First-principles data

Within r2SCAN+rVV10, the (312) surface of Zr2Si (I4/mcm) is found to have a surface energy of 2.35 J m⁻².